DFT results

## UV2O6 (P42/mnm)
r²SCAN+U results
magnitude of the U spin magnetic moment with spin-orbit coupling: 0.29 μ_B
magnitude of the V spin magnetic moment with spin-orbit coupling: 1.47 μ_B
total spin moment (SOC included): 3.97 μB per formula unit

## barium manganese plutonium oxide (Ba$_2$MnPuO$_6$) (Fm$\bar{3}$m, No. 225)
r²SCAN+U results
magnitude of the Mn spin magnetic moment with spin-orbit coupling: 3.86 μ_B
magnitude of the Pu spin magnetic moment with spin-orbit coupling: 2.42 μ_B
total spin moment (SOC included): 6.86 μB per formula unit